Task: estimate the DFT-LDA result for Ba2LaSbO6 (space group R-3, no. 148) (+1% biaxial strain in the (0001) plane).
Answer: volume per atom 15.7 Å³/atom

Task: estimate the BKS (force field) result for alpha-quartz SiO2 (space group P3221) (-3.6% uniaxial strain along [0001], other dimensions held).
Answer: strain-induced change in total energy 6.236 meV atom⁻¹ and tension-positive uniaxial stress -4.588 GPa

Q: What does BLYP give for CsBiO3 (space group Pm-3m)?
A: The volume per atom is 19.0 Å³/atom.

Task: estimate the DFT (r2SCAN) result for rutile-type NiF2 (-0.8% biaxial strain in the (001) plane).
Answer: magnetization M 0.00 μB per atom

Task: estimate the rev-vdW-DF2 result for InBAsSb (space group R3m, no. 160).
Answer: volume per atom 21.6 Å³/atom

Task: estimate the DFT (PBE) result for SnGe2Te3 (space group P-3m1, no. 164) (remark: doubtful: the gap is so narrow that the bands may be inverted).
Answer: effective mass of electrons 0.08 m0

Q: What does DFT (r2SCAN) give for weberite-type Y3TaO7 (space group C2221, no. 20)?
A: The harmonic mean of the directional hole effective masses is 1.894 m0.

Task: estimate the DFT (r2SCAN) result for TiSi2GeO8 (space group P-1, no. 2).
Answer: mass density 4.784 g/cm³, average nearest-neighbor distance ⟨d_NN⟩ 1.792 Å, cell length a 4.355 Å, cell length b 5.145 Å, c 5.154 Å and average distance from the Ti site to its 6 nearest neighbors 1.938 Å